Relaxed structures from a DFT study of these cases:
- solid Cr(C6H9)(C5H5)(CO)2 (C6H9 has SMILES C1=CCCC[CH-]1); molecular crystal
- gaseous Cr(C6H9)(C5H5)(CO)2 (C6H9 has SMILES C1=CCCC[CH-]1)

They can include metastable forms, forms that only their symmetry keeps from distorting, and reference structures, such as a clean host or a free molecule. Many lattices were held, and may come from another functional.

The crystal (Cr(C6H9)(C5H5)(CO)2), relaxed in rev-vdW-DF2 with the lattice free:
{"group": "P2_1/c", "cell": {"a": 13.027, "b": 7.269, "c": 12.032, "beta": 108.31}, "sites": [["C", "4e", 0.0407, 0.71, 0.2362], ["C", "4e", 0.065, 0.6401, 0.1363], ["C", "4e", 0.1171, 0.6345, 0.3383], ["C", "4e", 0.1477, 0.5061, 0.6438], ["C", "4e", 0.1566, 0.5232, 0.177], ["C", "4e", 0.1888, 0.5198, 0.3017], ["C", "4e", 0.2149, 0.5239, 0.8575], ["C", "4e", 0.3146, 0.6506, 0.6372], ["C", "4e", 0.3561, 0.7462, 0.2422], ["C", "4e", 0.3599, 0.0398, 0.1299], ["C", "4e", 0.3775, 0.652, 0.848], ["C", "4e", 0.3798, 0.152, 0.2427], ["C", "4e", 0.4271, 0.0383, 0.3545], ["Cr", "4e", 0.2012, 0.6922, 0.744], ["H", "4e", 0.0201, 0.6712, 0.0455], ["H", "4e", 0.025, 0.1967, 0.7656], ["H", "4e", 0.1185, 0.6578, 0.428], ["H", "4e", 0.1953, 0.0488, 0.6215], ["H", "4e", 0.2566, 0.0569, 0.8593], ["H", "4e", 0.2898, 0.7285, 0.5551], ["H", "4e", 0.3023, 0.211, 0.2436], ["H", "4e", 0.3065, 0.1184, 0.0557], ["H", "4e", 0.3674, 0.5974, 0.2418], ["H", "4e", 0.4029, 0.7302, 0.9301], ["H", "4e", 0.4188, 0.1152, 0.4304], ["H", "4e", 0.4339, 0.2312, 0.7426], ["H", "4e", 0.4374, 0.0206, 0.1107], ["H", "4e", 0.4848, 0.5185, 0.1282], ["O", "4e", 0.1091, 0.1138, 0.078], ["O", "4e", 0.2215, 0.0858, 0.4322]]}

A free molecule (13 C, 1 Cr, 14 H and 2 O atoms), relaxed in rev-vdW-DF2:
30
pbc="F F F"
H -1.598 -2.139 -0.262
H -2.114 -2.903 1.24
H -3.043 -0.536 0.776
H -2.343 -0.79 2.38
H 0.025 -2.55 2.297
H 0.397 -3.092 0.656
H -1.571 1.418 1.339
H 1.868 -1.137 1.219
H 0.825 1.019 1.961
H 0.786 1.215 -3.339
H -0.581 2.976 -1.802
H 2.933 0.365 -1.925
H 0.687 3.166 0.569
H 2.857 1.554 0.494
O 0.809 -2.221 -1.81
O -2.438 0.192 -1.697
C 0.602 -1.182 -1.297
C -1.362 0.278 -1.229
C -1.512 -2.074 0.833
C -2.095 -0.734 1.301
C -0.041 -2.26 1.229
C -1.137 0.431 1.139
C 0.791 -1.001 1.072
C 0.233 0.245 1.471
C 1.051 1.523 -2.331
C 0.327 2.448 -1.518
C 2.18 1.071 -1.583
C 1.002 2.557 -0.276
C 2.145 1.707 -0.315
Cr 0.316 0.453 -0.588

A free molecule (13 C, 1 Cr, 14 H and 2 O atoms), relaxed in rev-vdW-DF2:
30
pbc="F F F"
H -0.155 -1.069 -2.458
H 1.302 -1.862 -3.05
H 0.099 -3.006 -1.07
H 1.841 -2.765 -0.878
H 2.754 -0.218 -2.043
H 1.429 0.703 -2.766
H 0.558 -2.115 1.233
H 1.886 1.591 -0.462
H 1.868 0.009 1.484
H -3.286 0.312 1.511
H -1.307 -0.657 3.077
H -2.451 2.64 0.446
H 0.742 1.107 3.002
H 0.05 3.13 1.345
O -0.958 1.665 -2.249
O -2.218 -1.849 -0.642
C -0.772 1.142 -1.211
C -1.533 -0.98 -0.24
C 0.882 -1.317 -2.188
C 0.873 -2.23 -0.956
C 1.666 -0.017 -1.967
C 0.694 -1.478 0.351
C 1.439 0.6 -0.599
C 1.397 -0.254 0.539
C -2.324 0.785 1.689
C -1.276 0.269 2.508
C -1.884 2.012 1.128
C -0.193 1.192 2.456
C -0.56 2.265 1.595
Cr -0.564 0.393 0.416
